First-principles data

crystal; symmetry; case; method; remark; result
SnZr2S6; P-3m1; Sn_i^{×} center, 36-atom supercell; LDA; -; "calculated largest gap near EF 0.409 eV; calculated electronic gap between occupied and empty levels 0.000 eV"
Au3In3BiSb2; P3m1; Ga substituting for Au (next to 4 In and 4 Sb), 1 in 12; r2SCAN; doubtful; substitutional energy 0.6 eV